Calculated properties

Task: estimate the PET-OMat-S (machine-learned potential) result for Hg2SnSiAs4 (I-42m).
Answer: lowest optical phonon at the zone centre (negative if imaginary) 22.11 cm⁻¹

Q: What does PET-OMat-S (machine-learned potential) give for orthorhombic YLuSi₂ (Amm2)?
A: The lowest optical phonon at the zone centre (negative if imaginary) is 124.0 cm⁻¹.

Task: estimate the DFT-LDA result for tetragonal MnFeHfGa₂ (I4̄m2).
Answer: lowest optical phonon at the zone centre (negative if imaginary) 93.33 cm⁻¹

Q: What does PET-OMat-S (machine-learned potential) give for tetragonal NiZrGeAs (P4/nmm)?
A: The lowest optical phonon at the zone centre (negative if imaginary) is 101.0 cm⁻¹.

Task: estimate the MACE-MPA-0 (machine-learned potential) result for tetragonal GdHgAsO (P4/nmm).
Answer: lowest optical phonon at the zone centre (negative if imaginary) 23.63 cm⁻¹

Task: estimate the PET-OMAD-S+D3(BJ) (machine-learned potential) result for trigonal GaGeS₃ (P3̄1m).
Answer: lowest optical phonon at the zone centre (negative if imaginary) 74.57 cm⁻¹

Q: What does PET-OMat-S (machine-learned potential) give for Pt10CoNi (P2/m) (remark: not the ground state)?
A: The lowest optical phonon at the zone centre (negative if imaginary) is -29.22 cm⁻¹.

Task: estimate the SevenNet-0+D3(BJ) (machine-learned potential) result for tetragonal HfZrN₂O (I4mm).
Answer: lowest optical phonon at the zone centre (negative if imaginary) 131.6 cm⁻¹